crystal; symmetry; case; functional; average nearest-neighbour interatomic distance [Å]; slab thickness d between the centres of the outermost atoms [Å]; shortest nearest-neighbor distance [Å]
Ti6Ni2N; C2/m, #12; (100) face, 10.1 Å thick film; r²SCAN; 2.218; 10.26; 2.041